Calculations on La6SbAs2P3 in C2/m with HSE yield a theoretical band gap of 0.0 eV. Calculations on SrSb₂Se₄ in #63 with HSE yield a theoretical band gap of 0.5 eV. With HSE, we obtain for Ni2MnCl6 in C2/m a theoretical band gap of 3.7 eV. Calculations on BiNbSe2 in R-3m with HSE yield a theoretical band gap of 0.0 eV. Calculations on Ca2InS4 in P-1 with HSE yield a theoretical band gap of 2.7 eV. With HSE, we obtain for AgFrF₆ in #166 a theoretical band gap of 3.5 eV. Calculations on VTi₂O₅ in #15 with HSE yield a theoretical band gap of 1.2 eV. With HSE, we obtain for PbCrOsO6 in P312 a theoretical band gap of 0.7 eV. Calculations on Fe₄LuRaO₇ in #1 with HSE yield a theoretical band gap of 2.1 eV. With r2SCAN+rVV10, we obtain for NpNiKSe₃ in #11 a theoretical band gap of 0.0 eV. With HSE, we obtain for Rb2ZrSeS2 in Cmcm a theoretical band gap of 2.4 eV. Calculations on FeCo2 in P4/mmm with HSE yield a theoretical band gap of 0.0 eV. Calculations on Rb₂Se₃ in #36 with r2SCAN+rVV10 yield a theoretical band gap of 1.0 eV. With HSE, we obtain for Cr₃Mn₃O₈ in #12 a theoretical band gap of 2.6 eV. With r²SCAN, we obtain for double perovskite NbScSr₂O₆ in #14 a theoretical band gap of 3.5 eV. Calculations on C₅H₇NO in #14 with HSE yield a theoretical band gap of 4.4 eV.